DFT results

A surface Zn atom (bonded to 3 O, and to F of the adsorbate; 1.5 Å below the adsorbate-free surface's top heavy atom) beside intact adsorbed BF3 on hydroxylated wurtzite ZnO(0001) with a bridging OH density of 5.6 × 10¹⁴ cm⁻² (coverage 0.92 per nm²) was studied in r2SCAN+rVV10 (remark: the slab has an unscreened polarization field; a bond of the surface opens), where its minimum Zn–O bond length equals 1.92 angstrom, its max. Zn-O bond distance equals 1.93 angstrom and its surface–adsorbate Zn–F bond length equals 2.09 angstrom.